Calculated properties

MgAl2 (I41/amd), r2SCAN structure
functional: r²SCAN + Boltzmann transport with a constant mean free path
remark: this method missed its lab check; the bands' parts of the mean Hall coefficient nearly cancel, so unequal scattering could change even its sign
ordinary low-field Hall coefficient RH for B ∥ a at 295 K (negative for electrons): 0.060 ×10⁻¹⁰ m³/C
ordinary part of the weak-field Hall coefficient at 295 K for H//c (RH < 0 if electron-like): -0.633 ×10⁻¹⁰ m³/C
directionally averaged low-field Hall coefficient R0 at T = 295 K: -0.171 ×10⁻¹⁰ m³/C

rhombohedral Hf2Be17 intermetallic (R-3m, No. 166), r2SCAN-relaxed structure
functional: PBEsol + Boltzmann transport with a constant relaxation time
remark: the same calculation in r2SCAN missed its lab check on Hall coefficients for a constant mean free path
ordinary low-field Hall coefficient RH for B ∥ a at 295 K (negative for electrons): 2.83 ×10⁻¹⁰ m³/C
ordinary part of the weak-field Hall coefficient at 295 K for H//c (RH < 0 if electron-like): 1.84 ×10⁻¹⁰ m³/C
directionally averaged low-field Hall coefficient R0 at T = 295 K: 2.50 ×10⁻¹⁰ m³/C

Mg2Ir5GeB2 (P4/mbm), r2SCAN structure
functional: LAK + Boltzmann transport with a constant mean free path
remark: the same calculation in r2SCAN missed its lab check; a component's sign depends on the scattering that is assumed; so anisotropic that a polycrystal's value can lie far from the mean
ordinary low-field Hall coefficient RH for B ∥ a at 295 K (negative for electrons): 3.85 ×10⁻¹⁰ m³/C
ordinary part of the weak-field Hall coefficient at 295 K for H//c (RH < 0 if electron-like): -1.06 ×10⁻¹⁰ m³/C
directionally averaged low-field Hall coefficient R0 at T = 295 K: 2.21 ×10⁻¹⁰ m³/C

tetragonal barium niobium oxide Ba2Nb5O9 (P4/mmm, No. 123), r2SCAN-relaxed structure
functional: LAK + Boltzmann transport with a constant relaxation time
remark: the same calculation in r2SCAN missed its lab check on Hall coefficients for a constant mean free path; so anisotropic that a polycrystal's value can lie far from the mean
ordinary low-field Hall coefficient RH for B ∥ a at 295 K (negative for electrons): -7.19 ×10⁻¹⁰ m³/C
ordinary part of the weak-field Hall coefficient at 295 K for H//c (RH < 0 if electron-like): -3.04 ×10⁻¹⁰ m³/C
directionally averaged low-field Hall coefficient R0 at T = 295 K: -5.81 ×10⁻¹⁰ m³/C